First-principles data

r²SCAN predicts that the (100) CoNi2Si6 surface [Immm, No. 71] (5.7 Å thick film) (remark: doubtful) has a density of states within about 0.2 eV of the Fermi level of 0.472 states/eV per atom.
LDA gives the (010) TiCoSi surface [Pnma, No. 62] (3.7 Å thick film) a density of states within about 0.2 eV of the Fermi level of 0.895 states/eV per atom.
vdW-DF gives the (100) La2Ni2In surface [P4/mbm, No. 127] (11.3 Å thick film) a density of states within about 0.2 eV of the Fermi level of 0.801 states/eV per atom.
GGA-PBE gives the (11-20) Nb2CN surface [P3m1, No. 156] (4.9 Å thick film) a density of states within about 0.2 eV of the Fermi level of 0.344 states/eV per atom.
GGA-PBE gives the (111) surface of fluorite-type CoSi2 [Fm-3m] (18.4 Å film) a density of states within about 0.2 eV of the Fermi level of 0.470 states/eV per atom.
GGA-PBE gives the (110) TiRuNiAl surface [P4mm, No. 99] (10.7 Å thick film) a density of states within about 0.2 eV of the Fermi level of 0.438 states/eV per atom.
GGA-PBE predicts that TiNbB2 [Amm2, No. 38] has a density of states within about 0.2 eV of the Fermi level of 0.409 states/eV per atom and a mean Fermi velocity of 4.317 10⁵ m/s.
GGA-PBE gives a (100) film of Tl2PbSnTe4 (about 7 Å thick ({0001} on the underlying hexagonal axes), with Cs for the outermost Tl) a density of states within about 0.2 eV of the Fermi level of 0.652 states/eV per atom.
GGA-PBEsol gives the (100) Nb2WMo2 surface [C2/m, No. 12] (13.0 Å thick film) a density of states within about 0.2 eV of the Fermi level of 0.660 states/eV per atom.
GGA-PBEsol predicts that the (010) In2SbBi surface [P21/m, No. 11] (9.7 Å thick film) (remark: doubtful) has a density of states within about 0.2 eV of the Fermi level of 0.368 states/eV per atom.
AM05 gives the (110) surface of Au [Im-3m] (7.0 Å film) a density of states within about 0.2 eV of the Fermi level of 0.325 states/eV per atom.
PBE+rVV10L gives the (010) Ti3MoCN surface [Imm2, No. 44] (6.3 Å thick film) a density of states within about 0.2 eV of the Fermi level of 0.644 states/eV per atom.
rev-vdW-DF2 predicts that a sheet of HfTaTe4 [P2/m] (1 layer) has a density of states within about 0.2 eV of the Fermi level of 0.551 states/eV per atom.
GGA-PBE gives the (010) AuCuSn8 surface [C222, No. 21] (5.9 Å thick film) (remark: doubtful) a density of states within about 0.2 eV of the Fermi level of 0.442 states/eV per atom.
WC gives the (100) surface of TaNbN2 [Imm2] (8.8 Å film) a density of states within about 0.2 eV of the Fermi level of 0.528 states/eV per atom.
GGA-PBE predicts that the (0001) ScCd3 surface [P63/mmc, No. 194] (9.8 Å thick film) (remark: doubtful) has a density of states within about 0.2 eV of the Fermi level of 0.691 states/eV per atom.
GGA-PBE predicts that Ti2NCl [P-3m1] has a density of states within about 0.2 eV of the Fermi level of 0.715 states/eV per atom and a mean Fermi velocity of 1.966 10⁵ m/s.
PBE+D3(BJ) gives a nanosheet of PbHfNP [R3m, No. 160] (3 monolayers) a density of states within about 0.2 eV of the Fermi level of 0.397 states/eV per atom.
LDA gives Pt2Mo-type VNi2 [Immm, No. 71] a density of states within about 0.2 eV of the Fermi level of 0.817 states/eV per atom and a mean Fermi velocity of 3.661 10⁵ m/s.
GGA-PBE gives the (0001) alpha-titanium surface (20.9 Å thick film) a density of states within about 0.2 eV of the Fermi level of 1.376 states/eV per atom.
GGA-PBEsol gives a (100) film of BaZn2Sn2 (about 7 Å thick, with Na for the outermost Ba) a density of states within about 0.2 eV of the Fermi level of 0.415 states/eV per atom.
GGA-PBEsol predicts that a (10-10)-oriented film of zinc oxide (thickness of about 8 Å, with substitution of the outermost O by Te) has a density of states within about 0.2 eV of the Fermi level of 0.163 states/eV per atom.
optB88-vdW predicts that the (001) FeRu surface [Fd-3m, No. 227] (5.5 Å thick film) (remark: not the ground state) has a density of states within about 0.2 eV of the Fermi level of 1.670 states/eV per atom, a spin polarisation near the Fermi level of 0.85 % and a largest spin moment on one atom of 2.814 μB.
GGA-PBE predicts that HfZrN [Pmn21, No. 31] has a density of states within about 0.2 eV of the Fermi level of 0.436 states/eV per atom.
GGA-PBE predicts that the (100) surface of TiNiSi2 [Pmn21] (5.7 Å film) has a density of states within about 0.2 eV of the Fermi level of 0.749 states/eV per atom.
GGA-PBE gives AlCu [R-3m, No. 166] a density of states within about 0.2 eV of the Fermi level of 0.307 states/eV per atom and a mean Fermi velocity of 9.592 10⁵ m/s.
GGA-PBEsol gives the (010) TiNbSi4 surface [Amm2, No. 38] (5.3 Å thick film) a density of states within about 0.2 eV of the Fermi level of 0.637 states/eV per atom.
GGA-PBE gives the (11-20) PbSn surface [R-3m, No. 166] (6.8 Å thick film) a density of states within about 0.2 eV of the Fermi level of 0.402 states/eV per atom.
LDA predicts that corundum-type titanium(III) oxide [R-3c, No. 167] (remark: doubtful) has a density of states within about 0.2 eV of the Fermi level of 0.428 states/eV per atom.
LDA predicts that the (100) manganese phosphide surface [Pnma, No. 62] (10.4 Å thick film) (remark: doubtful) has a density of states within about 0.2 eV of the Fermi level of 0.981 states/eV per atom.
PBE+D3(BJ) predicts that a nanosheet of SnNb2S6 [C2/m, No. 12] (2 monolayers) has a density of states within about 0.2 eV of the Fermi level of 0.238 states/eV per atom.
GGA-PBEsol gives the (100) ordered CoGe0.4Si0.6 surface [C2/m, No. 12] (6.0 Å thick film) a density of states within about 0.2 eV of the Fermi level of 0.590 states/eV per atom.